formula; space group; method; formation energy per atom [eV atom⁻¹]
BaCuScTe3; Cmcm; r2SCAN+rVV10; -1.4